La2 Pd2 Te1 in #127 by r2SCAN+rVV10 => absorptive part of the interband relative permittivity at 3 eV 12, absorptive part of the interband relative permittivity at 5 eV 9.6